Compound; Space group; System; Method; Remark; Result
zinc-blende ZnS; F-43m; Ge on S's site; DD-RSH-CAM; -; "(+1/0) thermodynamic transition level above the valence band edge 1.79 eV; (+1/0) thermodynamic transition level below the conduction band edge 2.31 eV; (0/-1) thermodynamic transition level above the valence band edge 2.51 eV; (0/-1) thermodynamic transition level below the conduction band edge 1.59 eV; (-1/-2) thermodynamic transition level above the valence band edge 3.24 eV; (-1/-2) thermodynamic transition level below the conduction band edge 0.85 eV"
Si4O5N2 on (001) silicon; -; Si dangling bond (backed by three Si, a model of the Pb1 centre) with added Br near the interface, 1.1 Å into the Si from interface 2; DFT-r2SCAN; "one site in one model; the site was built around H, so may be tight; a lower structure may be missing; not checked against measurements"; "passivation reaction energy referenced to molecular Br2 (EF at Si mid-gap, negative = exothermic) -0.45 eV; reaction energy ΔE of defect + HBr → passivated defect + 1/2 H2 (Fermi level at Si midgap, negative when exothermic) 0.08 eV"
H2O2 adsorbed on O-precovered Rh(111) with 11.9 O atoms per nm²; -; 1.01 nm² cell; r2SCAN+rVV10//rev-vdW-DF2; "the same calculation in rev-vdW-DF2 missed its lab check on clean surfaces; the slab's lower magnetic state isn't used"; binding energy to the surface (negative if bound) -0.90 eV
gaseous SeF6; -; name: selenium hexafluoride; G0W0@ωB97X-D3(BJ)//ωB97X-D3(BJ); -; "ionization energy of occupied level 1, counted from the highest, degenerate levels grouped 16.1 eV; ionization energy of occupied level 2, counted from the highest, degenerate levels grouped 17.0 eV; ionization energy of occupied level 3, counted from the highest, degenerate levels grouped 17.6 eV; ionization energy of occupied level 4, counted from the highest, degenerate levels grouped 18.8 eV"